## InGa2BSb4 (Pm), +1% biaxial strain in the (001) plane
DFT-PBEsol results
volume per atom: 27.4 Å^3/atom

## tetragonal As2Mg2NaRb (No. 99)
DFT (LDA) results
volume per atom: 25.0 Å^3/atom

## Ti2Ru3Al (P4/mmm)
DFT-PBEsol results
volume per atom: 13.8 Å^3/atom

## monoclinic AgCoTe4 (No. 10), at 0.5 GPa
BLYP results
volume per atom: 29.0 Å^3/atom

## trigonal Se7TeZr4 (No. 156)
r2SCAN+D3(BJ) results
volume per atom: 26.4 Å^3/atom

## BaCa2P2 (P-3m1), +1.5% uniaxial strain along [11-20]
DFT-HSE06 results
volume per atom: 31.0 Å^3/atom

## Pb4CdTe3Se2 (C2/m)
PET-MAD-S 1.6 (machine-learned potential) results
volume per atom: 31.7 Å^3/atom

## tetragonal Cd2InNaSe4 (No. 121)
DFT (LDA) results
volume per atom: 28.2 Å^3/atom